{"compound": "Ca4Bi2O", "space_group": "I4/mmm", "system": "+0.5% uniaxial strain along [100]", "method": "r²SCAN", "volume per atom [Å^3/atom]": 26.6}
{"compound": "MgGeAl₂In₂O₈", "space_group": "Cm", "method": "r²SCAN", "electron effective mass m* [m_0]": 1.17}
{"compound": "naquite (iron monosilicide)", "system": "at p = 8 GPa", "method": "GGA-PBEsol", "volume per atom [Å^3/atom]": 10.4}
{"compound": "LaPtPb₂Si", "space_group": "I4mm", "system": "uniaxial strain ε = -2.4% along [110]", "method": "OFR2", "density of states within about 0.2 eV of the Fermi energy [states/eV per atom]": 0.324}